Simulation summary

BEEF-vdW on rescaled rev-vdW-DF2 geometries predicts that the Zn_Rh substitutional defect in the outermost plane of the stepped Rh(211) facet (remark: the same calculation in rev-vdW-DF2 missed its lab check on pure metals) has a substitution energy E_sub (Zn on the Rh site, elemental solid reference states) of -1.34 eV and a segregation energy ΔE_seg referenced to a like site 4.5 Å beneath the surface (negative values favour this site) of -0.93 eV.

BEEF-vdW on rescaled rev-vdW-DF2 geometries predicts that substitutional Mg at the Ta site 0.8 Å below the Si-terminated TaSi₂(10-12) surface (remark: the same calculation in rev-vdW-DF2 missed its lab check on pure metals) has a substitution energy E_sub (Mg on the Ta site, elemental solid reference states) of 0.99 eV and a segregation energy ΔE_seg referenced to a like site 4.2 Å beneath the surface (negative values favour this site) of -1.92 eV.

r2SCAN+rVV10 on rescaled rev-vdW-DF2 geometries gives Si_Al in Al₃Ti(110) (Al termination, depth 1.1 Å) (remark: the same calculation in rev-vdW-DF2 missed its lab check on pure metals) a substitution energy E_sub (Si on the Al site, elemental solid reference states) of -0.16 eV and a segregation energy ΔE_seg referenced to a like site 4.0 Å beneath the surface (negative values favour this site) of 0.13 eV.

BEEF-vdW on rescaled rev-vdW-DF2 geometries gives the Mo(100) slab with a single Cl-for-Mo substitution at 3.0 Å depth (remark: the same calculation in rev-vdW-DF2 missed its lab check on pure metals) a substitution energy ΔE_sub (Cl source: HCl gas minus 0.5 H₂, Mo sink: solid Mo) of 3.69 eV and a segregation energy ΔE_seg referenced to a like site 4.6 Å beneath the surface (negative values favour this site) of -0.69 eV.

rev-vdW-DF2 gives N_Mo in MoSi₂(110) (tetragonal, Mo/Si termination, site depth 0.1 Å) (relaxed N position: off-site) (remark: this method missed its lab check on pure metals; metastable, as the impurity lies over 1 eV lower away from the site) a formation energy of substitutional N at the Mo site relative to NH₃(g) − 3/2 H₂(g) and Mo(s) of 2.03 eV and a segregation energy ΔE_seg referenced to a like site 4.6 Å beneath the surface (negative values favour this site) of -2.84 eV.

BEEF-vdW on rescaled rev-vdW-DF2 geometries gives Si-terminated tetragonal WSi₂(112) with one W atom 3.1 Å below the surface replaced by Ni (remark: the same calculation in rev-vdW-DF2 missed its lab check on pure metals) a substitution energy E_sub (Ni from FM bulk Ni, W to bulk W) of 0.84 eV and a segregation energy ΔE_seg referenced to a like site 5.1 Å beneath the surface (negative values favour this site) of -0.52 eV.

rev-vdW-DF2 predicts that the Ru(0001) slab with a single Pt-for-Ru substitution at 4.2 Å depth (remark: this method missed its lab check on pure metals) has a substitution energy E_sub (Pt on the Ru site, elemental solid reference states) of -0.07 eV.

BEEF-vdW on rescaled rev-vdW-DF2 geometries gives one chlorine atom replacing aluminum in the outermost plane of the aluminum-terminated (110) face of gamma-TiAl (Miller indices in the 4-atom cell setting, Cl relaxes out of the substitutional position) (remark: the same calculation in rev-vdW-DF2 missed its lab check on pure metals) a substitution energy ΔE_sub (Cl source: HCl gas minus 0.5 H₂, Al sink: solid Al) of -0.31 eV and a segregation energy ΔE_seg referenced to a like site 5.5 Å beneath the surface (negative values favour this site) of -2.93 eV.

r2SCAN+rVV10 on rescaled rev-vdW-DF2 geometries predicts that Mg in place of one Si atom 4.5 Å below the Si-terminated IrSi(011) surface (axes b < a < c) (remark: the same calculation in rev-vdW-DF2 missed its lab check on pure metals; a whole plane shifted sideways, so it may depend on the slab's size) has a substitution energy E_sub (Mg on the Si site, elemental solid reference states) of 1.76 eV.

r2SCAN+rVV10 on rescaled rev-vdW-DF2 geometries gives Al/Rh-terminated RhAl(110) with one Al atom 2.2 Å below the surface replaced by As (remark: the same calculation in rev-vdW-DF2 missed its lab check on pure metals) a formation energy of substitutional As at the Al site relative to AsH₃(g) − 3/2 H₂(g) and Al(s) of 1.56 eV and a segregation energy ΔE_seg referenced to a like site 4.3 Å beneath the surface (negative values favour this site) of -0.61 eV.

rev-vdW-DF2 gives the Cu(100) slab with a single As-for-Cu substitution at 3.6 Å depth (remark: this method missed its lab check on pure metals) a formation energy of substitutional As at the Cu site relative to AsH₃(g) − 3/2 H₂(g) and Cu(s) of -0.57 eV and a segregation energy ΔE_seg referenced to a like site 5.4 Å beneath the surface (negative values favour this site) of 0.04 eV.

RPBE on rescaled rev-vdW-DF2 geometries predicts that Ag in place of one W atom 2.2 Å below the W(110) surface (remark: the same calculation in rev-vdW-DF2 missed its lab check on pure metals) has a substitution energy E_sub (Ag on the W site, elemental solid reference states) of 2.51 eV and a segregation energy ΔE_seg referenced to a like site 4.4 Å beneath the surface (negative values favour this site) of 0.01 eV.

BEEF-vdW on rescaled rev-vdW-DF2 geometries gives one Ge atom in Ir(111) (substitutional site, top surface layer) (remark: the same calculation in rev-vdW-DF2 missed its lab check on pure metals) a substitution energy E_sub (Ge on the Ir site, elemental solid reference states) of -0.80 eV and a segregation energy ΔE_seg referenced to a like site 4.4 Å beneath the surface (negative values favour this site) of -1.37 eV.

rev-vdW-DF2 predicts that Al in place of one Si atom in the top plane of the Si-terminated C49-TiSi2(021) surface (axes a < c < b) (remark: this method missed its lab check on pure metals; the real surface would probably be partly covered by its own adatoms; metastable, as the impurity lies lower away from the site) has a substitution energy E_sub (Al on the Si site, elemental solid reference states) of 0.26 eV and a segregation energy ΔE_seg referenced to a like site 5.4 Å beneath the surface (negative values favour this site) of -0.09 eV.

PBEsol on r2SCAN geometries predicts that Bi_Ta substitutional defect in amorphous TaN (arithmetic mean over sites) (remark: not checked against measurements; a learned potential made the glass) has a formation energy of the substitutional atom, bulk Bi and Ta references of 4.68 eV.

BEEF-vdW on rescaled rev-vdW-DF2 geometries predicts that Al/Ni-terminated NiAl(110) with one Al atom 2.1 Å below the surface replaced by Mg (remark: the same calculation in rev-vdW-DF2 missed its lab check on pure metals) has a substitution energy E_sub (Mg on the Al site, elemental solid reference states) of 0.97 eV and a segregation energy ΔE_seg referenced to a like site 4.2 Å beneath the surface (negative values favour this site) of 0.10 eV.